Computed values

crystal & system & method & remark & result \\
\hline
HfO$_2$, tetragonal, S.G. P42/nmc, cation sites 12.5% Sc and 6.25% W & fully relaxed Hf$_{26}$Sc$_4$W$_2$O$_{64}$ supercell, one special quasi-random structure & DFT-r2SCAN & not checked against measurements; the tetragonal cell is distorted, and is tetragonal only on average & average ion-clamped dielectric constant ε$_∞$ 4.80 \\
reactant complex of the gas-phase oxygen transfer TaHCp2 + N2O → TaH(O)Cp2 + N2 & multiplicity = 3 & ωB97X-D3(BJ) & - & S − ΣS(free reactants) at 298 K, 1 bar -146.4 J/(mol K); Ta–N distance for the extra bond between the two reactants 2.08 Å; Mayer bond order (MBO) of the additional Ta–N bond linking the reactants 0.81; Hirshfeld charge of the first reactant fragment 0.40 e; spin density summed over the first reactant's atoms 0.95 \\